HSE run on interstitial H in a-InGaZnO4 at a reduced density of 4.75 g/cm³, Δμ = 0 relative to ½H2, EF = CBM, sample 2 with 168 atoms (remark: a learned potential made the glass; not checked against measurements; includes a lasting rearrangement of the glass) finished: ΔEf of OH adjacent to two trapped electrons at its lowest-energy site (q = -1) = -0.68 eV